Simulation summary

KHgCO3F (space group P-6m2) by r2SCAN -> crystallographic density D_x 5.113 g/cm^3, average distance from each atom to its closest neighbor 1.791 Å, unit-cell parameter a 5.125 Å, lattice constant c 4.551 Å, average distance from the Hg site to its 2 nearest neighbors 2.275 Å
NiFe2 (space group Fm-3m) by PBE -> crystallographic density D_x 6.846 g/cm^3, average distance from each atom to its closest neighbor 2.377 Å, unit-cell parameter a 5.488 Å, average distance from the Fe site to its 4 nearest neighbors 2.377 Å
InScO3 (space group R-3c) by PBE -> crystallographic density D_x 5.416 g/cm^3, average distance from each atom to its closest neighbor 2.075 Å, unit-cell parameter a 5.560 Å, lattice constant c 14.27 Å, average distance from the Sc site to its 6 nearest neighbors 2.123 Å
CrMoCN (space group R3m) by PBE -> crystallographic density D_x 7.483 g/cm^3, average distance from each atom to its closest neighbor 2.045 Å, unit-cell parameter a 3.031 Å, lattice constant c 14.56 Å, average distance from the Cr site to its 6 nearest neighbors 2.112 Å